Calculated properties

calcium iridium germanide CaIrGe₃ in I4mm, tetragonal, (101) facet, terminated by a half layer of Ca, with Ge beneath | r2SCAN | mean surface excess energy per unit area 0.97 J/m² | mean direction-averaged surface stress (tensile positive) 0.9 N/m